{"compound": "C24H30CdN4O10S2", "space_group": "C2", "method": "r2SCAN+rVV10", "theoretical derivative of the smallest direct gap with respect to ln V [eV]": -0.11, "bulk modulus [GPa]": 14.9}
{"compound": "ScMgPt2Ga4", "space_group": "Amm2", "method": "r2SCAN", "N_3d(EF) of Sc in states/(eV·Sc atom)": 0.73, "N_5d(EF) of Pt in states/(eV·Pt atom)": 0.17, "N_4s(EF) of Ga in states/(eV·Ga atom)": 0.040, "N_4p(EF) of Ga in states/(eV·Ga atom)": 0.30}
{"compound": "Zr2RhAs", "space_group": "Amm2", "method": "r2SCAN", "volume-normalised absorption cross-section of a small spherical particle in water over 400–700 nm [μm²/μm³]": 12, "volume-normalised absorption cross-section of a small spherical particle in water over 700–1350 nm [μm²/μm³]": 4.7}
{"compound": "CrCoAs2", "space_group": "P-3m1", "method": "r2SCAN", "net spin moment [μB/atom]": 0.82}